Compound	Case	Method	Remark	Energy with respect to the monoclinic-phase film [meV per formula unit]
La-doped antipolar orthorhombic Pbca ZrO2 with 6.25% La on the cation sites and 1.56% charge-compensating O vacancies on the O sites	lattice-matched to the polar phase's (111) plane under +3% biaxial strain, own minimum-energy orientation, cation disorder from a single Zr30La2O63 SQS	DFT (r2SCAN)	not checked against measurements	31.7